Calculated properties

At the r2SCAN level, a near-interface Si vacancy, SiO2 on relaxed (001) Si0.5Ge0.5 (3.3 Å from interface 2 on the Si0.5Ge0.5 side, at a site with 2 Ge and 2 Si nearest neighbours) (remark: one site in one model; shallow levels aren't counted; a nearby site is lower; a lower state of another sort isn't counted; includes a wider rearrangement of the stack) shows a lowest-energy charge state with the Fermi level at the Si0.5Ge0.5 valence band edge of 0.00 e and a charge state with the lowest formation energy for EF at the CBM of Si0.5Ge0.5 of -2 e.